## WCl on the Si-precovered (12.1 atoms nm⁻²), Si-terminated tetragonal WSi2(112) surface, lateral cell area: 1.24 nm²
r²SCAN+rVV10//rev-vdW-DF2 results
remark: the same calculation in rev-vdW-DF2 missed its lab check on clean surfaces
ΔEf (vs. W(s), HCl(g), H2(g)): -0.82 eV
change in adsorbate binding energy from the clean surface (positive = weakened, negative = strengthened): 0.34 eV

## interstitial O in a non-crystalline In-Ga-Zn mixed oxide (In:Ga:Zn = 2:1:2 by moles of metal), site hosting a peroxide anion at net defect charge 0, cation–O distances 1.88 Å (Ga) and 2.24 Å (In) for one atom, 2.19 and 2.24 Å (both In) for the other, electron chemical potential at the CBM, ½O2 reference state
HISS results
remark: a learned potential made the glass; not checked against measurements, and a related check on crystals missed; one site in one model; includes a lasting rearrangement of the glass
ΔEf (charge -2): -1.63 eV

## Al/Cu-terminated θ-CuAl2(101) with adsorbed cyclo[CH2CH2CH2CH2CH]
optB88-vdW//rev-vdW-DF2 results
remark: the same calculation in rev-vdW-DF2 missed its lab check
formation energy referenced to gas-phase CH4 and H2: 3.47 eV

## missing O atom near the interface of a SiO2 film on Si(111), a-SiO2, 2.2 Å from interface 2, 2-Si-bonded site, EF at Si VBM, chemical potential from the O2 molecule
HISS results
remark: one site in one model; the carrier is trapped on other atoms nearby; its rebonding leaves an atom further out short of a bond; not checked against measurements
ΔEf, charge state +1: 6.16 eV

## interstitial H in a non-crystalline In-Si-Zn mixed oxide (In:Si:Zn = 3:1:2 by moles of metal), site mean, EF set to the CBM, μ = ½E(H2)
HISS results
remark: a learned potential made the glass; not checked against measurements; some of its traps are shallow in r2SCAN, and may ionise in a larger cell
ΔEf (charge -1): 0.10 eV

## interstitial In near the interface of amorphous HfO2 on amorphous InGaZn4O7, 0.4 Å into the amorphous HfO2 from interface 1, bonded to 4 O at charge +3, bonded to 3 O at charge +1, Fermi level at the VBM of amorphous InGaZn4O7, against tetragonal In
DFT-r2SCAN results
remark: one site in one model; includes a wider rearrangement of the stack; the defect moves or rebonds away from this site; not converged with the cell's size; not checked against measurements
ΔEf, charge state +2: -1.45 eV
ΔEf, charge state +1: 0.36 eV

## adsorbed SiH2I on the Co/Si-terminated (100) surface of CoSi at a cyclopentadienyl precoverage of 1.9 nm⁻², lateral cell area: 1.56 nm²
optB88-vdW//rev-vdW-DF2 results
remark: the same calculation in rev-vdW-DF2 missed its lab check on clean surfaces
E_f [SiH4(g)/HI(g)/H2(g) reference]: -2.47 eV

## substitutional Ga on the Si site near the interface of Si3N4 on the polar faces of Al0.25Ga0.75N, 4.0 Å into the amorphous Si3N4 from interface 1, the metal face, (0001), of Al0.25Ga0.75N against Si3N4, at a site bonded to 4 N, Fermi level at the VBM of Al0.25Ga0.75N, against α-Ga and Si
DFT-HSE06 results
remark: one site in one model; its rebonding leaves an atom further out short of a bond; a hybrid's energy for a metal is a doubtful reference; not checked against measurements
ΔEf, charge state +1: 3.12 eV

## Ga interstitial at the a-SiO2/a-InGaZnO4 interface, structural model 2, 0.5 Å into the amorphous InGaZnO4 from interface 2, bonded to 5 O at charge +3, bonded to 1 In + 3 O at charge +1, Fermi level at the VBM of amorphous InGaZnO4, against α-Ga
HISS results
remark: one site in one model; includes a wider rearrangement of the stack; not converged with the cell's size; a hybrid's energy for a metal is a doubtful reference; not checked against measurements
ΔEf, charge state +1: -3.20 eV

## CCCHO on Ir(100)
optB88-vdW//rev-vdW-DF2 results
remark: the same calculation in rev-vdW-DF2 missed its lab check
E_f [CH4(g)/H2O(g)/H2(g) reference]: 3.74 eV

## Rh(cyclo[CCHCHCHCH]) adsorbed on Al/Rh-terminated RhAl(110) precovered with 3.0 Cl per nm², lateral cell area: 1.01 nm²
optB88-vdW//rev-vdW-DF2 results
remark: the same calculation in rev-vdW-DF2 missed its lab check on clean surfaces
ΔEf (vs. Rh(s), CH4(g), H2(g)): 5.98 eV

## interstitial H near the interface of SiO2 on Si0.5Ge0.5(001) strained to Si, 5.4 Å into the amorphous SiO2 from interface 1, bonded to 1 O at charge +1, bonded to 1 Si at charge -1, Fermi level at the VBM of Si0.5Ge0.5, against H2 molecules
DFT-HSE06 results
remark: one site in one model; its depth differs with its charge; not checked against measurements
ΔEf, charge state +1: 1.33 eV
ΔEf, charge state -1: 2.20 eV

## CH3CHCHC adsorbed on Al/Cu-terminated η2-CuAl (001) (b < c < a axis convention)
RPBE//rev-vdW-DF2 results
remark: the same calculation in rev-vdW-DF2 missed its lab check
formation energy referenced to gas-phase CH4 and H2: 5.46 eV

## Cl on O's site in amorphous Ga-Zn oxide (Ga:Zn = 5:1), at an O site originally bonded to Ga at 1.86 Å, Ga at 1.86 Å, Ga at 1.95 Å, Fermi level at the conduction band minimum, against ½Cl2 and ½O2
HSE06 (relaxed in HSE06) results
remark: a learned potential made the glass; not checked against measurements; one site in one model; includes a lasting rearrangement of the glass
ΔEf (charge +1): 2.16 eV

## interstitial O near the interface of SiO2 with the polar 4H-SiC faces, (0001) and (000-1), 3.9 Å into the amorphous SiO2 from interface 2, the C face, (000-1), of 4H-SiC against SiO2, bonded to 2 Si at charge 0, bonded to 2 Si at charge -2, Fermi level at the VBM of 4H-SiC, against O2 molecules
HISS results
remark: one site in one model; includes a wider rearrangement of the stack; its rebonding leaves an atom further out short of a bond; the defect moves or rebonds away from this site; not converged with the cell's size; its depth differs with its charge; not checked against measurements
ΔEf, charge state -2: 3.04 eV

## H interstitial near the interface of a-SiO2 and the (-201) face of β-phase Ga2O3, 5.2 Å into the β-Ga2O3 from interface 1, bonded to 1 O at charge +1, bonded to 1 Ga at charge -1, Fermi level at the VBM of β-Ga2O3, against H2 molecules
HISS results
remark: one site in one model; not checked against measurements
ΔEf, charge state -1: 5.61 eV